DFT results

1. dissociative electron ionisation of an isolated NbCl<sub>5</sub>(CO) molecule giving neutral NbCl<sub>4</sub>(CO), Cl⁺ and 2 outgoing electrons: r2SCAN-D4//ωB97X-D3(BJ) (remark: not checked against measurements) thermochemical threshold energy at 0 K 16.04 eV
2. initially bare a-HfO<sub>2</sub> after replacement of 7.5 O/nm² with F (2 F per O replaced), removal of one surface atom as HfF4(g), in-plane supercell area: 1.20 nm2: RPBE//r2SCAN+rVV10 (remark: not checked against measurements; a rebuilt layer, which a real surface needn't reach; an upper bound; one patch of a glass that a learned potential made; the slab may be too thin) removal energy (at the easiest site found, with any ligands taken from the surface) 0.57 eV
3. amorphous form of InGaZnO<sub>4</sub>, O atom (bonded to 2 Ga and 1 Zn; 3.32 Å from the defect) at an O vacancy (charge +2; the missing O was bonded to 1 Ga and 2 Zn; nearest metals Zn at 2.3 Å, Zn at 3.0 Å, Ga at 3.4 Å, Zn at 3.5 Å and Ga at 3.6 Å): HSE06 on r2SCAN geometries (remark: such values missed their lab check; a learned potential made the glass; includes a lasting rearrangement of the glass) quadrupole coupling C_Q of ¹⁷O 5.00 MHz
4. wurtzite GaN (P6<sub>3</sub>mc, hexagonal), P<sub>N</sub>–H<sub>i</sub> complex, charge +1, Cs symmetry, local vibrational mode: the 2nd highest of 6 found about its light atoms, a bend or wag of H across its bond to N: RPBE at r2SCAN's lattice (remark: the structure may be metastable in r2SCAN) harmonic wavenumber 1152 cm-1